Simulation summary

MnMg$_{6}$LiO$_{8}$ (space group No. 123), V$_{\mathrm{O}}^{×}$ (next to 2 Li and 4 Mg), 32-atom cell; DFT (r2SCAN); DOS near E$_{F}$ (about ±0.4 eV): 0.080 states/eV per atom; near-E$_{F}$ spin polarization: 99.37 %; total magnetic moment per cell: 10 Bohr magnetons; max. atomic spin moment m$_{s}$: 3.780 Bohr magnetons
NbBaS$_{3}$ (space group No. 194), Zr$_{\mathrm{Nb}}$, 1 in 6; vdW-DF (remark: doubtful); DOS near E$_{F}$ (about ±0.4 eV): 0.219 states/eV per atom
NiIrSi$_{2}$ (space group No. 31), V$_{\mathrm{Si}}^{×}$ (site 2 of 2), 32-atom cell; DFT (PBE); DOS near E$_{F}$ (about ±0.4 eV): 0.322 states/eV per atom
Sn$_{2}$CuAu (space group No. 146); revPBE; DOS near E$_{F}$ (about ±0.4 eV): 0.358 states/eV per atom
Ni$_{3}$Fe$_{5}$ (space group No. 21), Zn$_{\mathrm{Fe}}$ (site 3 of 4), under +2% of biaxial strain in the (001) plane ({110} on the underlying cubic axes), 20% Zn; optB88-vdW; DOS near E$_{F}$ (about ±0.4 eV): 0.923 states/eV per atom; near-E$_{F}$ spin polarization: -48.09 %; total magnetic moment per cell: 11.55 Bohr magnetons; max. atomic spin moment m$_{s}$: 2.525 Bohr magnetons
Hf$_{5}$C$_{2}$N$_{3}$ (space group No. 12), W$_{\mathrm{Hf}}$ (site 3 of 3), 20% W; DFT (PBEsol); DOS near E$_{F}$ (about ±0.4 eV): 0.279 states/eV per atom
Nb$_{5}$CN$_{4}$ (space group No. 87), V$_{\mathrm{Nb}}^{×}$ (next to 2 C and 4 N), 30-atom cell; DFT (r2SCAN); DOS near E$_{F}$ (about ±0.4 eV): 0.252 states/eV per atom
NbSiC$_{2}$ (space group No. 160), Cu$_{\mathrm{i}}^{×}$, 28-atom cell; DFT (PBE); DOS near E$_{F}$ (about ±0.4 eV): 0.357 states/eV per atom
C15 Ni$_{2}$Sc; DFT (LDA); DOS near E$_{F}$ (about ±0.4 eV): 0.786 states/eV per atom
TaSiC2 (space group P3m1), Nb substituting for Ta (site 1 of 2), 1 in 8; DFT (PBE); DOS near E$_{F}$ (about ±0.4 eV): 0.258 states/eV per atom
TaTiSi$_{4}$ (space group No. 38); DFT (PBEsol); DOS near E$_{F}$ (about ±0.4 eV): 0.409 states/eV per atom
fluorite-type CoSi2 (space group Fm-3m), Pt substituting for Co, 1 in 8; DFT (PBEsol); DOS near E$_{F}$ (about ±0.4 eV): 0.298 states/eV per atom
B2NAs (space group Pm); WC; DOS near E$_{F}$ (about ±0.4 eV): 0.122 states/eV per atom
SnP (tin monophosphide) (space group No. 164), Bi$_{\mathrm{Sn}}$, 1 in 18; DFT (r2SCAN); DOS near E$_{F}$ (about ±0.4 eV): 0.203 states/eV per atom
AlGa3As4 (space group Pm-3m), Hg substituting for Al, 1 in 4; DFT (LDA); DOS near E$_{F}$ (about ±0.4 eV): 0.502 states/eV per atom
WSiC$_{2}$ (space group No. 186), Cr$_{\mathrm{W}}$, 1 in 8; DFT (r2SCAN); DOS near E$_{F}$ (about ±0.4 eV): 0.350 states/eV per atom; near-E$_{F}$ spin polarization: -0.23 %; total magnetic moment per cell: 3.179 Bohr magnetons; max. atomic spin moment m$_{s}$: 2.250 Bohr magnetons
Hf$_{3}$Ge$_{2}$ (space group No. 127), Hf$_{\mathrm{i}}^{×}$, 40-atom cell; DFT (PBEsol); DOS near E$_{F}$ (about ±0.4 eV): 0.518 states/eV per atom
TiWO$_{4}$ (space group No. 44), Sc$_{\mathrm{Ti}}$, 1 in 4; rev-vdW-DF2; DOS near E$_{F}$ (about ±0.4 eV): 0.302 states/eV per atom
MoW$_{6}$N$_{7}$ (space group No. 8), V$_{\mathrm{N}}^{×}$ (site 4 of 7), 42-atom cell; DFT (PBE); DOS near E$_{F}$ (about ±0.4 eV): 0.469 states/eV per atom
ordered PdTe$_{0.5}$Se$_{1.5}$ (space group No. 7); r2SCAN+rVV10; DOS near E$_{F}$ (about ±0.4 eV): 0.568 states/eV per atom
SnZn$_{3}$ (space group No. 59), Ga$_{\mathrm{Zn}}$ (next to 3 Sn and 7 Zn), 16.7% Ga; DFT (PBE); DOS near E$_{F}$ (about ±0.4 eV): 0.365 states/eV per atom
RhAl (rhodium aluminide) (space group No. 166); rVV10 (remark: doubtful); DOS near E$_{F}$ (about ±0.4 eV): 0.312 states/eV per atom
Y4Pt4Sn3Ge (space group P-43m); DFT (LDA); DOS near E$_{F}$ (about ±0.4 eV): 0.945 states/eV per atom
PbLi$_{3}$ (space group No. 225); PBE+D3(BJ); DOS near E$_{F}$ (about ±0.4 eV): 0.308 states/eV per atom